A Li–Zn defect pair (Li$_\text{Ga}$–Zn$_\text{Ga}$) in monoclinic gallium oxide (charge 0, spin 1/2, on the Ga site with 4 O at a mean 1.84 Å and the Ga site with 4 O at a mean 1.84 Å, about C1 symmetry, nucleus: Ga with 4 O at 1.82 to 1.87 Å, 1.87 Å from the atom with the most spin) was studied in HSE, where its nuclear quadrupole coupling constant (NQCC) of gallium-69 equals -18.1 MHz, its quadrupolar asymmetry parameter η$_{Q}$ equals 0.39, its Voronoi atomic spin population ρ equals -0.006 electrons, its s contribution to the site's PAW-sphere spin magnetisation equals -0.004 electrons, its PAW-sphere p spin population of the atom equals -0.008 electrons and its d-projected spin magnetization within the atom's PAW sphere equals 0.004 electrons. Within PBEsol on HSE06 geometries, Mn on Ga's site next to a vacancy of Ga in wurtzite GaN (space group P63mc) (charge +1, spin 2, about C1 symmetry, nucleus: Ga with 4 N at 1.93 to 1.94 Å, 4.53 Å from the atom with the most spin) (remark: a state with opposed spins is lower; the ground state is unsure) is found to have a nuclear quadrupole coupling constant (NQCC) of gallium-69 of 7.70 MHz and a Voronoi atomic spin population ρ of 0.001 electrons.